Simulation summary

Within DFT (r2SCAN), substitutional Fe on the Zr site in zirconium oxide [P42/nmc, #137] is found to have a Bader charge of the Fe atom in charge state +1 of 1.99 e, a Bader charge of the Fe atom in charge state 0 of 1.93 e, a Bader charge of the Fe atom in charge state -1 of 1.86 e and a Bader charge of the Fe atom in charge state -2 of 1.46 e.
The Fe interstitial in Zn7MgSe8 [F-43m, #216] (chemically ordered alloy) was studied in DFT (r2SCAN), where its Bader charge of the Fe atom in charge state +3 equals 1.04 e, its Bader charge of the Fe atom in charge state +2 equals 0.88 e, its Bader charge of the Fe atom in charge state +1 equals 0.61 e and its Bader charge of the Fe atom in charge state 0 equals 0.34 e.